hexagonal ZnS, at 6 GPa by DFT-HSE06 → theoretical band gap 3.63 eV [measured: ZnS (2H, P63mc) at ambient pressure: band gap 3.91 eV (2 K, gap at Gamma)]
SnSeTe (C2/m, no. 12), on the lattice of PtSeTe by DFT-HSE06 → theoretical band gap 0.00 eV
AgIn3 (P4/mmm, no. 123) by PBEsol+D3(BJ) → theoretical band gap 0.00 eV
Si (Ia-3, no. 206), +3.6% shear strain between [001] and [110] by DFT (LDA) → theoretical band gap 0.00 eV [measured: unstrained Si (BC8, Ia-3): band gap 0.03 eV (direct)]
TiSiO4 (I-4, no. 82), +1% biaxial strain in the (001) plane by PBEsol+U → theoretical band gap 4.24 eV
Al2Se3 (R-3c), on the lattice of Cr2Se3 by DFT-HSE06 → theoretical band gap 2.38 eV [measured: unstrained Al2Se3 (α): band gap 3.1 eV]
Na3In2GaO6 (C2/m, no. 12), on the lattice of Ag3In2GaO6 by DFT-PBEsol → theoretical band gap 0.97 eV
Cs3Bi2Br9 (P-3m1), -3% biaxial strain in the (0001) plane by evGW0@r2SCAN (remark: doubtful: the step to a band edge, which was taken from another method's bands, may not hold here) → theoretical band gap 4.34 eV [measured: unstrained Cs3Bi2Br9 (P-3m1): band gap 2.5 eV]
SrBi2O4 (C2/m), +1.5% biaxial strain in the (100) plane, other dimensions held by HSE06+D3(BJ) → theoretical band gap 3.75 eV
Y2O2Se (P-3m1, no. 164), +1.2% biaxial strain in the (0001) plane by DD-RSH-CAM → theoretical band gap 3.86 eV
CuZn2AlS4 (I-4, no. 82) by B3PW91 → theoretical band gap 3.25 eV
Ca2Ta2O7 (C2/m, no. 12) by r2SCAN+D3(BJ) → theoretical band gap 5.16 eV
Ba2MgRh (R3m, no. 160) by DFT (LDA) → theoretical band gap 0.00 eV
Au2Al2Se3S (Pm, no. 6) by HSE06+D3 → theoretical band gap 2.45 eV
ZrSe5 (Cmcm) by DFT (LDA) → theoretical band gap 0.00 eV
ZrCuSi (P-6m2) by DFT-PBEsol → theoretical band gap 0.00 eV